Calculated properties

Crystal	Symmetry	Functional	Remark	ΔE_f [eV atom⁻¹]
tetragonal PdCo8	I4/mmm	vdW-DF2	-	0.05
orthorhombic RuWCN	Pmn21	DFT (PBEsol)	-	0.01
orthorhombic MgCa3O4	Pmmm	DFT-LDA	doubtful: it includes the strain energy of another functional's geometry	-3.34
Ga6P2AsSb3	P3m1	r2SCAN meta-GGA	-	-0.30